Calculated properties

## Mo2CoPt (I4/mmm)
BEEF-vdW results
cell volume per atom: 14.3 Å³ per atom

## SrMg2SnGe (I4mm), 1/1 SL
r2SCAN meta-GGA results
cell volume per atom: 25.7 Å³ per atom

## Ca2MoSeO8 (P2/c), 2/2 SL
HSE06 hybrid DFT results
cell volume per atom: 12.9 Å³ per atom

## Fe3Ir (P63/mmc)
DFT (PBEsol) results
cell volume per atom: 10.9 Å³ per atom

## tetragonal BaWO4
HSE06 hybrid DFT results
cell volume per atom: 17.0 Å³ per atom

## Ta3Ru (Cmcm)
PET-OMat-S (machine-learned potential) results
cell volume per atom: 17.0 Å³ per atom

## MnOF2 (P4/mmm)
r2SCAN meta-GGA results
cell volume per atom: 13.0 Å³ per atom

## ZrNb2Cd (P42/mmc)
SevenNet-l3i5 (machine-learned potential) results
cell volume per atom: 20.0 Å³ per atom

## MgY3C (Pm-3m)
DFT (PBEsol) results
cell volume per atom: 24.0 Å³ per atom

## TaRuCoPt (Pmmm)
r2SCAN meta-GGA results
cell volume per atom: 14.0 Å³ per atom

## Zr2CuRh (Cmmm), 2 + 2 superlattice
DFT (PBEsol) results
cell volume per atom: 17.0 Å³ per atom

## ordered GaAs0.5Sb0.5 (R-3m)
DFT (PBEsol) results
cell volume per atom: 20.9 Å³ per atom